Simulation summary

Ga₂AlAsTe₂S [Cm, no. 8] | rSCAN (remark: doubtful: it includes the strain energy of another functional's geometry) | mixing enthalpy with respect to Cm Ga₂AlAsTe₃ and Cm Ga₂AlAsS₃: -15.46 meV atom⁻¹
Ga₂AlAsTeS₂ [Cm, no. 8] | vdW-DF-cx (remark: doubtful: it includes the strain energy of another functional's geometry) | mixing enthalpy with respect to Cm Ga₂AlAsTe₃ and Cm Ga₂AlAsS₃: 35.40 meV atom⁻¹